DFT results

In experiments on undoped Ag2S (α), the band gap is 1.0 eV (approximate). Within HSE06, Hg at the Ag position (6-fold site) in orthorhombic Ag2S [Cmcm, No. 63] (1/16 substitution) is found to have a computed widest DOS gap near the Fermi level EF of 0.832 eV and a computed energy of the lowest unoccupied state relative to the highest occupied state of 0.000 eV.
Within r2SCAN+SOC, a (10-10)-oriented rhombohedral SnCuAu4Mg2 surface [R-3m, No. 166] (6.6 Å thick film) is found to have a work function φ of 4.31 eV.
Within r²SCAN, monoclinic AlGa3BAs5 [Cm, No. 8] is found to have a mh* (harmonic average over directions) of 0.164 mₑ.
S at the As position (site 1 of 3) in triclinic AlGa2In3As6 [P1, No. 1] (1/18 substitution) was studied in HSE06 (remark: doubtful), where its energy of substitution equals 0.55 eV.
a (11-20)-oriented rhombohedral AuBa2P surface [R3m, No. 160] (9.1 Å thick film) was studied in HISS+SOC, where its computed band gap Eg equals 0.98 eV.
monoclinic AlGa2InSe6 [C2/c, No. 15] was studied in r²SCAN, where its CBM effective mass equals 0.11 mₑ.
a (100)-oriented monoclinic V3SrO8 surface [C2/m, No. 12] (12.9 Å thick film) was studied in HSE06 (remark: doubtful: it includes the strain energy of another functional's geometry), where its surface energy equals 1.04 J m-2.
Within r2SCAN+rVV10, Pd at the Ir position (site 3 of 4) in monoclinic CoIrV2Ge2 [Pm, No. 6] (1/8 substitution) is found to have an energy of substitution of 1.19 eV.
Experimentally, HfSiO4 (hafnon (zircon structure), I41/amd) has a formation enthalpy of -2050.6 kJ/mol (298 K, drop solution calorimetry). Within WC, tetragonal HfSiO4 [I4_1md, No. 109] (remark: doubtful: it includes the strain energy of another functional's geometry) is found to have a ΔHf of -2.95 eV/atom.
A neutral La vacancy (site 2 of 3) in monoclinic La5Mg6Sr [C2/m, No. 12] (24-atom supercell) was studied in PBEsol, where its density of states within about 0.4 eV of the Fermi energy equals 1.132 states/eV per atom.
Within HSE06, a (10-11)-oriented rhombohedral Zn4AgAu2 surface [R-3m, No. 166] (3.7 Å thick film) is found to have a density of states within about 0.2 eV of the Fermi energy of 0.250 states/eV per atom.
Within rMS-RPBEl, neutral N on the P site in tetragonal Al5NP4 [I-4, No. 82] (30-atom cell, chemical potentials of the pure elements) (remark: doubtful: it includes the strain energy of another functional's geometry) is found to have an E_f of -0.11 eV.